Simulation summary

a pair of neutral Au and Tl atoms in vacuum (head-on approach along the lowest potential curve found, at the stated c.m. energy) was studied in scalar-relativistic ωB97M-V (remark: not checked against measurements; lacks spin-orbit coupling, which matters here), where its classical turning point at 1 eV equals 2.069 Å, its classical turning point at 3 eV equals 1.982 Å, its classical turning point at 10 eV equals 1.811 Å, its classical turning point at 30 eV equals 1.596 Å and its classical turning point at 100 eV equals 1.319 Å.

Within RPBE//rev-vdW-DF2, an adlayer of CN on Ru(10-11) (0.93 nm² cell) (remark: a forced packing, past saturation) is found to have a mean formation energy per adsorbate at 11.9 per nm², referenced to CH$_4$(g), NH$_3$(g) and H$_2$(g) of 3.21 eV and a mean formation energy per adsorbate at 15.1 per nm², referenced to CH$_4$(g), NH$_3$(g) and H$_2$(g) of 3.84 eV.

Within r2SCAN-D4//PBE0-D3(BJ), the gas-phase reaction cyclo[CH2CH2CH2CH2CH2CH2CHCH] → cyclo[CH2CH2CH2CHCH2CH2CHCH] + H (remark: not checked against measurements) is found to have a molar reaction enthalpy at 298 K of 359.7 kJ mol⁻¹.

Within PBEsol + Boltzmann transport with a constant mean free path, In$_3$Rh$_2$Ti$_3$ in P-62m (r2SCAN-optimized geometry) (remark: not checked against measurements) is found to have a transverse ordinary magnetoresistance Δρ/ρ$_0$ (three-axis mean, B × mean free path = 100 T·nm) of 2.0 %, a transverse ordinary magnetoresistance Δρ/ρ$_0$ (three-axis mean, B × mean free path = 1000 T·nm) of 64 %, a longitudinal Lorentz-force magnetoresistance Δρ/ρ$_0$ (three-axis mean, B × mean free path = 100 T nm) of 0.60 % and a longitudinal Lorentz-force magnetoresistance Δρ/ρ$_0$ (three-axis mean, B × mean free path = 1000 T nm) of 9.2 %.

One CO2 molecule in amorphous SiOCN with 11% H (modelled as Si40O40N18C10H14) (at one cell's bottleneck, in a ring of 8 Si, 1 C, 1 N and 6 O atoms, centred 1.93 Å from the nearest atom of the undisturbed glass, closest contact O to O 2.40 Å, at the transition state) was studied in r2SCAN+rVV10 (remark: the glass is a bond-switching model; for the intact gas, which may also react with the glass), where its highest harmonic frequency of the guest (host atoms fixed) equals 2410 cm⁻¹, its 2nd highest harmonic frequency from the guest-only partial Hessian equals 1350 cm⁻¹, its 3rd highest harmonic normal-mode frequency of the gas species with the glass network fixed equals 630 cm⁻¹, its 4th highest harmonic eigenfrequency of the guest with the glass immobilised equals 610 cm⁻¹, its 5th highest harmonic eigenfrequency of the guest with the glass immobilised equals 370 cm⁻¹ and its 6th highest harmonic eigenfrequency of the guest with the glass immobilised equals 240 cm⁻¹.

The reaction Hacac → acac* + H* (by O-H scission; Hacac = acetylacetone (enol)) on amorphous TiO$_2$ with 4.1 OH/nm² (1.46 nm² supercell, gas pressure 10 Pa) was studied in transition-state theory on rev-vdW-DF2//r2SCAN+rVV10 (remark: this method missed its lab check on sticking probabilities; no saddle was found; one patch of a glass that a learned potential made; the product can fall back, so it assumes a further step that takes 1 s), where its log10(r$_{net}$ / s⁻¹) per site at 150 °C, competing reactions neglected equals -2.9, its log10(r$_{net}$ / s⁻¹) per site at 250 °C, competing reactions neglected equals -5.1, its log10(r$_{net}$ / s⁻¹) per site at 350 °C, competing reactions neglected equals -6.6 and its log10(r$_{net}$ / s⁻¹) per site at 450 °C, competing reactions neglected equals -7.7.

a pair of neutral Nb and La atoms in vacuum (head-on approach along the lowest potential curve found, at the stated c.m. energy) was studied in scalar-relativistic Hartree-Fock (remark: not checked against measurements), where its classical turning point at 3 eV equals 2.051 Å, its classical turning point at 10 eV equals 1.781 Å, its classical turning point at 30 eV equals 1.532 Å, its classical turning point at 100 eV equals 1.247 Å, its classical turning point at 300 eV equals 0.978 Å and its classical turning point at 1000 eV equals 0.712 Å.

The reaction [C5H7O2]* + HfCp2Cl2 → Cl* + [C5H7O2]Hf(C5H5)2Cl* (HfCp2Cl2 = dichlorobis(cyclopentadienyl)hafnium) at a full inhibitor layer of acetylacetone (enol) (bound by Hacac + OH* → C5H7O2* + H2O; 3.3 per nm²), less one molecule per cell, on amorphous HfO$_2$ with 6.7 OH/nm² (1.19 nm² periodic slab model) was studied in r2SCAN+rVV10 (remark: one patch of a glass that a learned potential made), where its length of the reacting Hf–O bond in the transition-state structure equals 2.75 Å, its shorter reacting Cl-Hf distance at the transition state equals 2.50 Å and its longer reacting Cl–Hf bond distance at the saddle point equals 4.30 Å.

A Ga-on-Si substitution (GaSi) in low quartz (silica) (charge +1, spin 1, about C1 symmetry, nucleus: O with 2 Si at 1.59 to 1.64 Å, 2.56 Å from the atom with the most spin) was studied in DD-PBE0 on HSE06 geometries (remark: HSE06, which gave the structure, may spread the hole too far), where its isotropic ¹⁷O hyperfine constant A$_{iso}$ equals -1.02 MHz, its ¹⁷O axial hyperfine parameter b with A∥ = a + 2b equals -3.06 MHz, its ¹⁷O quadrupole coupling constant equals -5.29 MHz and its net spin within the atom's Voronoi cell equals 0.029 electrons.

Within ωB97M-V/C-PCM//B3LYP-D4 with no outer waters, the formation of [Si(C$_2$H$_4$NO$_2$)$_2$(OH)$_4$]²⁻ from [Si(C$_2$H$_4$NO$_2$)(OH)$_5$]²⁻ and C$_2$H$_5$NO$_2$ in aqueous solution with release of H$_2$O (ligand, in any protonation state: glycinate) (remark: not checked against measurements, and ωB97M-V/SMD's mean absolute error on binding constants is 8.1 log units) is found to have a base-10 logarithm of the equilibrium constant at 25 °C of 5.2.

a Si dangling bond (backed by two Si and one O) with added CH3 near the interface of HfO2/SiO2 on Si(001) (0.6 Å beneath the top (001) surface of Si in contact with SiO$_2$, interface 1) was studied in DFT-HSE06 (remark: one site in one model), where its total spin magnetization in charge state 0 equals 0.00 Bohr magnetons.

substitutional Al on the Sn site in freestanding 1T-SnS$_2$ monolayer was studied in r2SCAN+rVV10 (remark: one charge is never the lowest in HSE06 (negative U); such values missed their lab check), where its (+/0) defect level above the top of the valence band equals 0.77 eV, its (+/0) defect level below the bottom of the conduction band equals 1.18 eV, its ε(+1/0) − E$_{vac}$ equals -6.34 eV, its (0/-) defect level above the top of the valence band equals 0.45 eV, its (0/-) defect level below the bottom of the conduction band equals 1.51 eV and its ε(0/-1) − E$_{vac}$ equals -6.67 eV.

the gas-phase dissociative electron attachment e⁻ + Mo(PhEt)(CO)3 → Mo(PhEt)(CO)2⁻ + CO (PhEt: ethylbenzene) was studied in PBE0-D3(BJ)//ωB97X-D3(BJ) (remark: not checked against measurements), where its thermochemical reaction threshold ΔE(0 K) equals 1.18 eV.

gaseous Cl2O⁺ (doublet, cation of: dichlorine monoxide) was studied in ωB97X-D3(BJ), where its harmonic wavenumber of normal mode 1 of 3 in order of increasing frequency equals 338 cm⁻¹, its harmonic wavenumber of normal mode 2 of 3 in order of increasing frequency equals 720 cm⁻¹ and its harmonic wavenumber of normal mode 3 of 3 in order of increasing frequency equals 755 cm⁻¹.

One impact of a neutral 25 eV Ar atom on single layer of MoS$_2$ (incident along the normal, aimed at a point 0.1 Å from the middle of the widest gap between the top atoms, on a line that passes 1.73 Å from S at the top and 1.87 Å from S at the top, slab at 0 K) was studied in r2SCAN molecular dynamics (remark: not checked against measurements; one trajectory, not a mean), where its final count N$_{broken}$ of broken slab bonds equals 0.00.

Within RPBE on rescaled r2SCAN geometries, a freestanding 1.05 nm thick membrane with (110) surface orientation, made of RhAl (rhodium aluminide) in Pm-3m (5 atomic planes, ordered array of 8 Cl adatoms per nm² on the upper surface, at 300 K, current flow in the [1-10] direction) (remark: not checked against measurements; the adsorbed atoms are so close that they probably repel and overlap) is found to have a ballistic conductance normalised to width of 4.56 G₀/nm, a ballistic conductance normalised to cross-sectional area of 0.331 ×10¹⁵ S/m², a conductance per unit cross section relative to bulk in the ballistic limit of 0.788, a conductivity normalised by its bulk value at the same constant τ of 0.519 and a fraction of the adsorbate-free film's ballistic conductance along the same lattice direction of 0.864.

Li7Ge2 in Cmmm (r2SCAN structure, axes c < a < b) was studied in LAK + Boltzmann transport with a constant mean free path (remark: not checked against measurements), where its transverse ordinary magnetoresistance Δρ/ρ$_0$ (three-axis mean, B × mean free path = 100 T·nm) equals 0.93 %, its transverse ordinary magnetoresistance Δρ/ρ$_0$ (three-axis mean, B × mean free path = 1000 T·nm) equals 43 %, its longitudinal Lorentz-force magnetoresistance Δρ/ρ$_0$ (three-axis mean, B × mean free path = 100 T nm) equals 0.41 % and its longitudinal Lorentz-force magnetoresistance Δρ/ρ$_0$ (three-axis mean, B × mean free path = 1000 T nm) equals 19 %.

clean InAs(110) was studied in PBEsol ΔSCF on r2SCAN+rVV10 geometries (remark: its calibration, in a metal, may not carry over), where its In 3d5/2 binding energy (interior line, about 5 Å deep, referenced to the vacuum level, calibrated to one measured line) equals 448.92 eV and its As 3d5/2 binding energy (interior line, about 5 Å deep, referenced to the vacuum level, calibrated to one measured line) equals 45.45 eV.

Within DFT-PBEsol, interstitial H at the coincidence interface of C54 TiSi2(001) with Si-terminated 3C-SiC(111) (interfacial area of 0.59 nm² per solute, 3:7 surface-cell matching, rotated 10.7°, strains of 1.6% and 1% applied to SiC, a the shortest and c the longest lattice axis) (remark: not checked against measurements; an idealized interface, with no sites tried inside the SiC) is found to have a segregation energy of the most favorable segregation site, with respect to an interstitial site in bulk TiSi$_2$ (negative for binding) of -0.29 eV.

vacant O site in amorphous In–Ga oxide (In:Ga = 1:1) (Fermi energy at E$_C$, chemical potential set by ½O$_2$) was studied in HISS (remark: a learned potential made the glass; not checked against measurements), where its formation energy standard deviation among defect sites, charge +2 equals 0.86 eV.

Within RPBE//rev-vdW-DF2, fluorine-assisted abstraction NH$_3$* + F* → NH$_2$* + HF* on Mo(110) precovered with 10.7 F per nm² (periodic surface cell of 1.12 square nanometres) (remark: an adsorbed state may be short-lived; the layer has a lower arrangement that the search missed; the layer rearranges into a higher form than its reference, and a lower one may exist) is found to have a reverse E$_a$ relative to isolated adsorbed products of 0.42 eV.

Within RPBE//rev-vdW-DF2, AlH$_2$I* dissociation to AlHI* + H* on the CoAl(110) surface exposing both Al and Co is found to have a forward activation barrier from the adsorbed reactant of 0.00 eV and a saddle-point energy with respect to the gaseous reactant of -2.98 eV.

Within rev-vdW-DF2//r2SCAN+rVV10, the etch step (*Si)2(*SiH)SiH + F2(g) → (*Si)2SiHF + *SiHF (F2 breaking the Si-Si dimer bond; doped with P; P in place of a subsurface Si, two bonds from the site) on Si(100)-(2×1), with one H on each dimer atom (1.18 nm² cell) (remark: not checked against measurements) is found to have a reaction energy relative to the separated reactants of -7.33 eV.

Au (gold) in Fm-3m (under (110)[001] shear, all other stress components relaxed) was studied in DFT-r2SCAN, where its E$_{strain}$ at shear strain γ = 1.4% equals 0.3 meV per atom, its E$_{strain}$ at shear strain γ = 3.5% equals 1.6 meV per atom and its E$_{strain}$ at shear strain γ = 7% equals 6.1 meV per atom.

Hf on In's site in zinc-blende InP in F-43m (charge +1, no free-carrier scattering, 1e20 defects/cm³) was studied in r2SCAN + T-matrix and Boltzmann transport (remark: this method missed its lab check on dopants that give free carriers), where its ⟨τ$_{ph}$-def⁻¹⟩ at 0.5 THz (mass difference only) equals 0.017 ns⁻¹, its ⟨τ$_{ph}$-def⁻¹⟩ at 1 THz (mass difference only) equals 0.50 ns⁻¹, its ⟨τ$_{ph}$-def⁻¹⟩ at 1.5 THz (mass difference only) equals 11 ns⁻¹, its ⟨τ$_{ph}$-def⁻¹⟩ at 2 THz (mass difference only) equals 19 ns⁻¹ and its ⟨τ$_{ph}$-def⁻¹⟩ at 3 THz (mass difference only) equals 10 ns⁻¹.

the MoOI + O⁻ channel of DEA to gaseous MoO$_2$I was studied in ωB97M-V//ωB97X-D3(BJ) (remark: not checked against measurements; unsure, as CCSD(T) disagrees), where its thermochemical reaction threshold ΔE(0 K) equals 4.56 eV.

a pair of neutral Li and In atoms in vacuum (zero of energy at infinitely separated atoms, lowest electronic state obtained) was studied in scalar-relativistic r2SCAN (remark: not checked against measurements), where its V(r = 0.35 Å) equals 863.0 eV, its V(r = 0.4 Å) equals 609.6 eV, its V(r = 0.45 Å) equals 444.2 eV, its V(r = 0.5 Å) equals 333.2 eV, its V(r = 0.6 Å) equals 200.3 eV and its V(r = 0.7 Å) equals 125.5 eV.

gaseous MoCl4(PMe3)2 (name: tetrachlorobis(trimethylphosphine)molybdenum) was studied in binary-encounter-Bethe (BEB) theory on Hartree-Fock orbitals with an ωB97M-V threshold (remark: not checked against measurements; its ionization threshold is unsure; Hartree-Fock's electronic state may differ from DFT's), where its electron-impact ionisation rate coefficient for Maxwellian electrons at kT = 2 eV equals 9.3e-16 m³/s, its electron-impact ionisation rate coefficient for Maxwellian electrons at kT = 3 eV equals 7.8e-15 m³/s, its electron-impact ionisation rate coefficient for Maxwellian electrons at kT = 5 eV equals 5.3e-14 m³/s and its electron-impact ionisation rate coefficient for Maxwellian electrons at kT = 10 eV equals 2.8e-13 m³/s.

Within rev-vdW-DF2, Ag substituting for one Sc atom at a depth of 0.2 Å in Al/Sc-terminated Al$_3$Sc(111) is found to have a Δz of Ag from the topmost clean-surface atoms (positive outward) of 0.18 Å, a displacement Δr of Ag from its nominal lattice site of 0.42 Å, a r(Ag–nearest Al) of 2.87 Å, a QTAIM charge of Ag of -0.65 e and a largest atomic displacement in the host lattice of 0.09 Å.

the cleavage of the Ga–P bond by HF in water for the Ga(OH)$_2$(H$_2$O)-PH$_2$ cluster model of GaP (4 addl. explicit H2O, 1 M etchant, alt. path (not lowest found), ligand association at the metal first) was studied in PBE0-D3(BJ)/SMD//B3LYP-D4 (remark: this method missed its lab check; the metal has fewer neighbors than in many solids, so may react far more easily than its film; the metal may hold too few waters; ωB97M-V's barriers on metals are below measured ones), where its maximum Gibbs energy rise from the reactants or any minimum to a later transition state at 25 °C equals 64.6 kJ mol⁻¹.

wurtzite GaN with Sc on 58.3% of the cation sites (stress-free, one quasi-random Sc28Ga20N48 cell, uniform polarization reversal through the layered hexagonal structure) was studied in r2SCAN+rVV10, where its volume per cation at the transition state equals 24.59 Å³, its axial ratio c/a at the transition state equals 1.267 and its computed bandgap (at the transition state) equals 1.70 eV.

the gas-phase dissociative electron attachment e⁻ + SiMe2I2 → SiMe2I⁻ + I was studied in PBE0-D3(BJ)//ωB97X-D3(BJ) (remark: not checked against measurements), where its thermochemical reaction threshold ΔE(0 K) equals 1.60 eV.